We ran DFT-r2SCAN on HfO2: monoclinic HfO2 with 1 F, 3 O and 1 Si added, and 1 Hf removed, in charge state −1, structure a9b1e9 and found that its energy relative to the initial configuration is 0.23 eV.
We ran PBEsol on SiC: 4H-SiC with 1 N and 1 H added, structure 29b354 and found that its energy relative to the initial configuration is 0.00 eV.